Computed values

Calculations on a neutral lanthanum self-interstitial in trigonal La3FeGa3Ge2 [P31m, #157] (27-atom cell) with DFT (PBEsol) yield a near-Fermi-level density of states (DOS, window half-width ≈ 0.4 eV) of 0.538 states/eV per atom.